- interface between N-terminated rocksalt TaN(111) and fcc Ir(111), stacking from bottom to top, 3:4 coincidence cell, strain ≤ 0.5%, close-packed rows rotated by 30° from one crystal to the next: PBEsol + Landauer transport (remark: the same calculation in r2SCAN missed its lab check on sharp joins of pure metals; an idealized interface) resistance–area product (RA) 1.73 fΩ m², mean electron reflectivity (incidence from the lower TaN) 74.0 %, average electron reflection coefficient, incident from the top Ir 77.1 %, Landauer conductance per unit area 0.4368 ×10¹⁵ S/m²
- wurtzite Al0.75Sc0.25N with 12.5% Lu on the cation sublattice, no applied stress, one SQS realization with cell contents Al30Sc12Lu6N48: HSE06 hybrid DFT static dielectric constant perpendicular to c at fixed strain 9.41, static dielectric constant along c at fixed strain 13.67
- (101)-oriented SiO2 in the alpha-cristobalite phase with 4.9 surface F atoms per nm², etch step (*O)2SiF2 + HF(g) + NH3(g) → (*O)SiF3 + *OH + NH3(g) (HF breaking the Si-O back bond, with NH3 as the proton's relay; once the site has reacted with 1 HF), simulation cell of 1.63 nm²: r2SCAN+rVV10 (remark: the saddle covers only a later part of the step; charges from the smooth valence density) atoms-in-molecules charge on the reacting silicon atom in the transition structure 3.28 e, atoms-in-molecules charge on the reacting oxygen atom in the transition structure -1.50 e, atoms-in-molecules charge on the reacting fluorine atom in the transition structure -0.84 e, atoms-in-molecules charge on the reacting nitrogen atom in the transition structure -1.26 e
- CH4 adsorbed on Ru(10-11): RPBE//rev-vdW-DF2 (remark: the same calculation in rev-vdW-DF2 missed its lab check) adsorption energy ΔE_ads (exothermic negative) 0.17 eV
- atomic Cl adsorbed on Ni/Si-terminated NiSi(111) precovered with 1.9 acac per nm², 1.54 nm² cell, acac: acetylacetonate: r2SCAN+rVV10//rev-vdW-DF2 (remark: the same calculation in rev-vdW-DF2 missed its lab check on clean surfaces) adsorption energy ΔE_ads (exothermic negative) -3.98 eV
- fluorite-type scandium(II) hydride in Fm-3m: optB88-vdW//rev-vdW-DF2 (remark: not checked against measurements) heat of formation -0.74 eV atom⁻¹; vs measured: formation enthalpy = -0.691 eV/atom
- wurtzite AlN with 16.7% In on the cation sublattice, biaxially strained (-1%) (0001) film, single Al40In8N48 SQS, coherent polarization reversal through the layered hexagonal phase: DFT (PBEsol) (remark: the same calculation in r2SCAN+rVV10 missed its lab check; real films switch at far lower fields) intrinsic coercive field from max. dE/dP along the path, forward switching 43.1 MV/cm, intrinsic coercive field for backward switching, from the steepest slope of the energy path 42.9 MV/cm
- HfZrO4 in Pc, vacancy of O, polar orthorhombic phase, Hf and Zr in alternate (001) planes, charge +1, spin 1/2, on the O site with 1 Hf and 2 Zr at a mean 2.11 Å, about C1 symmetry, nucleus: O with 2 Zr at 2.06 to 2.13 Å and 1 Hf at 2.15 Å, 2.13 Å from the atom with the most spin: PBEsol on HSE06 geometries isotropic part of the ¹⁷O hyperfine tensor -7.05 MHz, ¹⁷O anisotropic HFCC A_aniso (A∥ = A_iso + 2A_aniso) -2.84 MHz, oxygen-17 quadrupole coupling constant (QCC) 0.71 MHz, ∫(ρ↑ − ρ↓) dV over the atom's Voronoi cell 0.044 electrons